| Compound | Method | Remark | Result |
|---|---|---|---|
| Pbcn Mo₂C(111) on an I4̄2d SiO₂(001) substrate | r²SCAN+rVV10 with HSE06 band edges | this method failed a lab check: a barrier's change between two metals on one substrate | electron barrier 3.06 eV; hole barrier 4.77 eV |
| Fm-3m Au(100) on Pa-3 PtP2(100) | r²SCAN+rVV10 with HSE06 band edges | this method failed a lab check: a barrier's change between two metals on one substrate | electron barrier 1.05 eV; hole barrier 0.709 eV |
| monolayer MoSSe (Se side down) on NiSi2(110) | r²SCAN+rVV10 with HSE06 band edges | this method failed a lab check: a barrier's change between two contacts, against spectra | electron barrier 1.20 eV; hole barrier 0.744 eV |
| Fm3̄m TaC(100) on a Pmc2₁ AlInN₂(010) [wurtzite (10-10)] substrate | r²SCAN+rVV10 with HSE06 band edges | this method failed a lab check: a barrier's change between two metals on one substrate | electron barrier 0.529 eV; hole barrier 1.99 eV |
| P63/mmc Re(10-11) on Fm-3m MgO(100) | r²SCAN+rVV10 with HSE06 band edges | this method failed a lab check: a barrier's change between two metals on one substrate | electron barrier 2.72 eV; hole barrier 3.98 eV |
| C2/m Ni3Sn4(20-1) on P-3m1 AgScSe2(0001) | r²SCAN+rVV10 with HSE06 band edges | this method failed a lab check: a barrier's change between two metals on one substrate | electron barrier 0.837 eV; hole barrier 0.513 eV |
| P6₃/mmc PtSn(101̄1) on a P4₂/mnm TiO₂(100) substrate | r²SCAN+rVV10 with HSE06 band edges | this method failed a lab check: a barrier's change between two metals on one substrate | electron barrier 0.466 eV; hole barrier 2.91 eV |
| P6₃/mcm Ta₅N₆(101̄0) on an I4₁/a CaWO₄(001) substrate | r²SCAN+rVV10 with HSE06 band edges | this method failed a lab check: a barrier's change between two metals on one substrate | electron barrier 0.877 eV; hole barrier 4.70 eV |
| I4/mmm TiGa₃(112) on an I4₁/a CaMoO₄(001) substrate | r²SCAN+rVV10 with HSE06 band edges | this method failed a lab check: a barrier's change between two metals on one substrate | electron barrier 0.463 eV; hole barrier 4.36 eV |
| Fd3̄m YIr₂(111) on a C2/c ZnSiO₃(100) substrate | r²SCAN+rVV10 with HSE06 band edges | this method failed a lab check: a barrier's change between two metals on one substrate | electron barrier 0.973 eV; hole barrier 4.58 eV |
| RuAl(110)/matlockite-structured LaOBr(001) | r²SCAN+rVV10 with HSE06 band edges | - | electron barrier 1.45 eV |
| P6̄m2 WC(101̄0) on a P4₂/mnm TiO₂(100) substrate | r²SCAN+rVV10 with HSE06 band edges | this method failed a lab check: a barrier's change between two metals on one substrate | electron barrier 1.04 eV; hole barrier 2.34 eV |
| P6̄m2 WC(101̄0) on an Ia3̄ Lu₂O₃(110) substrate | r²SCAN+rVV10 with HSE06 band edges | this method failed a lab check: a barrier's change between two metals on one substrate | electron barrier 2.71 eV; hole barrier 3.00 eV |
| P6₃/mmc Hf(0001) on an I4̄2m Cu₂ZnSiTe₄(103) substrate, coincidence cell 3 | r²SCAN+rVV10 with HSE06 band edges | this method failed a lab check: a barrier's change between two metals on one substrate | electron barrier 0.758 eV; hole barrier 0.121 eV |
| CuAu(101)/rock salt-structured KBr(001) | r²SCAN+rVV10 with HSE06 band edges | - | electron barrier 2.47 eV |
| Fm3̄m Ag(110) on a Fm3̄m Li₂Se(110) substrate, coincidence cell 4 | r²SCAN+rVV10 with HSE06 band edges | this method failed a lab check: a barrier's change between two metals on one substrate | electron barrier 1.39 eV; hole barrier 2.28 eV |